Simulation summary

Calculations on orthorhombic Bi2CdSr2 (Cmc2_1) with r²SCAN+rVV10 yield a volume of 35 A^3/atom.

With DFT-r2SCAN, we obtain for orthorhombic BCoNi (Fmmm) a shear modulus G of 125 GPa and a Young's modulus E of 323 GPa.

With DFT-r2SCAN, we obtain for rhombohedral BNSc3 (R-3m) a shear modulus G of 59 GPa and a Young's modulus E of 150 GPa.

Calculations on Pd5Au2O8 (Immm) with DFT-r2SCAN yield a calculated energy band gap of 0.0 eV.

With Boltzmann equation in r²SCAN, we obtain for tetragonal ordered Mg0.5Hg0.5SiAs2 (I-4) a fraction of the phonon thermal conductivity carried by interband tunneling at 300 K (r2SCAN BTE) of 2.51 %, a κph anisotropy ratio (max/min, 300 K, r2SCAN-BTE) of 1.14, a r2SCAN BTE phonon thermal conductivity κph in the direction of poorest heat conduction at 300 K of 3.24 W/(m·K), a r2SCAN BTE mode-averaged phonon linewidth normalized by frequency at 300 K of 1.38 % and an average κL at 300 K (BTE, r2SCAN) of 3.53 W/(m·K).

Calculations on tetragonal Au2S (P4/nmm) with r²SCAN+rVV10 yield an enthalpy of formation of 0.1 eV/atom.

Calculations on WSe2 (P63/mmc) with MPB, on r²SCAN with the gap of HSE06 (remark: the shortest wavelength that was tried) yield a short-wavelength limit of anomalous group-velocity dispersion in a waveguide of 1136 nm.

With DFT-r2SCAN, we obtain for rhombohedral Nb3Ti (R-3m) (remark: the magnetic order is undecided) a net magnetization of 0.0 μ_B/atom.